Task: estimate the r2SCAN+rVV10 result for an α-PbO2-type (TiO2)_16 cell with 1 Ti → Ce (stress-free, space group C2) (remark: not checked against measurements; the α-PbO2-type cell's phonons weren't tested).
Answer: mean bond length of Ti 1.941 Å, effective coordination number of Ti 5.5, mean bond length of Ce 2.199 Å and effective coordination number of Ce 5.8